DFT results

Compound, Space group, Case, Theory, Remark, Surface formation energy with respect to the bulk and H₂ molecules [J/m^2]
zincblende SiGe(110), -, H-terminated 7.9 Å slab, GGA-PBEsol, -, 0.259
alpha-germanium(110), -, H-terminated 8.0 Å slab, PET-OMat-S (machine-learned potential), -, 0.259
Si (elemental silicon), "Ia3̄, no. 206", "(110) surface, H-terminated 9.4 Å slab", GGA-PBE, -, 0.099
3C-SiC, F-43m, "(110) surface, 13.9 Å film, hydrogen-capped", PBE+D3(BJ), doubtful: it includes the strain energy of another functional's geometry, 0.195